H₆Na₄Ru (space group #167) by r²SCAN => average self-force constant of Na 45 N/m, average self-force constant of Ru 392 N/m, average self-force constant of H 67 N/m
Cs₂HPO₄·2H₂O (space group #14) by r²SCAN => average self-force constant of Cs 36 N/m, average self-force constant of H 242 N/m, average self-force constant of P 1005 N/m, average self-force constant of O 402 N/m